DFT results

Within r2SCAN+rVV10, a Ru atom (bonded to 6 C, and to 2 Ru and 2 Al of the surface) of intact adsorbed RuCp2 on bare (110) face of RuAl (coverage = 1.00/nm2) (remark: partly dissociated, with a bond stretched by over 18%; at best metastable, as a reacted form is lower) is found to have a shortest bond length Ru-C of 2.14 Å, a longest bond length Ru-C of 2.35 Å, a shortest bond length Ru-Ru (to the surface) of 2.44 Å, a longest bond length Ru-Ru (to the surface) of 3.23 Å, a shortest bond length Ru-Al (to the surface) of 2.55 Å and a longest bond length Ru-Al (to the surface) of 2.60 Å. A Ru atom (bonded to 7 C, and to Ta of the surface) of intact adsorbed Ru(EtCp)2 on bare, distorted (100) surface of cubic TaN (coverage = 0.65/nm2) was studied in r2SCAN+rVV10 (remark: the thin slab distorts; the surface is metastable, as it has a lower form; a lower magnetic state wasn't used; partly dissociated, with a bond stretched by over 18%; a bond of the surface opens), where its shortest bond length Ru-C equals 2.17 Å, its longest bond length Ru-C equals 2.50 Å, its bond length Ru-Ta (to the surface) equals 2.28 Å and its height above the adsorbate-free surface's top heavy atom equals 2.2 Å. Within r2SCAN+rVV10, a Ru atom (in C7H9Ru; bonded to 5 C, and to 3 Ru of the surface) of the adsorbed product of the step Ru(EtCp)2 → Ru(EtCp)* + EtCp* on bare Ru(0001) surface (coverage = 0.99/nm2) (remark: the product may have lower forms) is found to have a shortest bond length Ru-C of 2.26 Å, a longest bond length Ru-C of 2.31 Å, a shortest bond length Ru-Ru (to the surface) of 2.41 Å, a longest bond length Ru-Ru (to the surface) of 2.47 Å and a height above the adsorbate-free surface's top heavy atom of 1.8 Å.